crystal  space group  case  functional  remark  substitutional energy [eV]
Cd4 Mg3 S6 Se1  Cm, #8  S-site Cl (site 2 of 6), sublattice concentration 1/12  r2SCAN+D3(BJ)  doubtful: it includes the strain energy of another functional's geometry  1.3